Computed values

PBEsol predicts that BaZrTe$_{3}$ (P6$_{3}$/mmc) has a heat of formation of -1.18 eV/atom.